DFT results

compound & case & functional & remark & Hill bulk modulus, B$_H$ [GPa] & arithmetic mean of the Voigt and Reuss shear moduli [GPa] \\
\hline
tetragonal (P42/nmc) Hf0.5Zr0.5O2 with Sr on 3.12% of the cation sites, compensating vacancies on 1.56% of the O sites and uncompensated vacancies on 1.56% of the O sites & stress-free, one quasi-random Zr16Hf15SrO62 cell & r²SCAN+rVV10 & not checked against measurements; the tetragonal cell is distorted, and is tetragonal only on average & 205 & 80 \\